Computed values

When Ru2ReYSi2 in Cmmm (-2% axial strain in the [100] direction) is calculated with SevenNet-0 (machine-learned potential), the mean atomic volume is 16.3 Å3/atom.
When Al4Ni3 in C2/m (+1% axial strain in the [010] direction) is calculated with PBE, the N(E) within ~0.2 eV of E_F is 0.502 states/eV per atom.